Computed values

[r²SCAN] Cd₂IrO₄ (P2/m), lattice fixed to that of Mn₂IrO₄: density of states within about 0.2 eV of the Fermi level = 0.406 states/eV per atom, spin polarisation near the Fermi level = -90.21 %, shear modulus (Hill average) = 43.46 GPa, Young's modulus (Hill average) = 122.4 GPa, largest spin moment on one atom = 0.400 μB, Poisson's ratio (Hill average) = 0.408
[GGA-PBEsol] Hf₂NbGe₂ (P4/mbm): density of states within about 0.2 eV of the Fermi level = 0.419 states/eV per atom, shear modulus (Hill average) = 101.4 GPa, Young's modulus (Hill average) = 251.3 GPa, elastic constant C11 = 302.0 GPa, elastic constant C12 = 101.2 GPa, elastic constant C13 = 103.5 GPa
[DFT-LDA] ordered CdS₀.₂Se₀.₈ (I4/m): density of states within about 0.2 eV of the Fermi level = 0.307 states/eV per atom
[HLE17] monoclinic NbTe₂ (C2/m), ε_biax = -0.5% in the (100) plane: density of states within about 0.2 eV of the Fermi level = 0.473 states/eV per atom
[HISS] BaAg₂AlTe₄ (I4̄2m), lattice fixed to that of BaAg₂AlSe₄: density of states within about 0.2 eV of the Fermi level = 0.255 states/eV per atom
[MGGAC] 1T-TiSe₂, -0.75% uniaxial deformation along [112̄0]: density of states within about 0.2 eV of the Fermi level = 0.146 states/eV per atom
[vdW-DF-cx] TaIr2 (Fd-3m): density of states within about 0.2 eV of the Fermi level = 1.199 states/eV per atom
[AM05] V₃W₂Al (P4/mmm): density of states within about 0.2 eV of the Fermi level = 0.755 states/eV per atom
[optB88-vdW] WNi8 (I4/mmm), +1.2% uniaxial strain along [100]: density of states within about 0.2 eV of the Fermi level = 1.186 states/eV per atom
[GGA-PBEsol] WPtSe₂Te₂, two-dimensional crystal: density of states within about 0.2 eV of the Fermi level = 0.454 states/eV per atom
[GGA-PBEsol] MnB₄ (Immm), ε_biax = +1% in the (001) plane: density of states within about 0.2 eV of the Fermi level = 0.156 states/eV per atom, spin polarisation near the Fermi level = -14.79 %, largest spin moment on one atom = 0.562 μB, energy relative to the unstrained cell = 2.413 meV/atom, mean in-plane stress, positive in tension = 6.479 GPa
[r2SCAN+D3(BJ)] Ga₃BN₂Sb₂ (Pm): density of states within about 0.2 eV of the Fermi level = 0.226 states/eV per atom